We ran r2SCAN on Ag3PoF7 [Cm] and found that its hole band mass in a direction inclined at 9° to [100] is 4.0 m_0, its hole effective mass m_h* at 9° from the (001) normal is 20 m_0 and its hole mass along the b-axis is 45 m_0.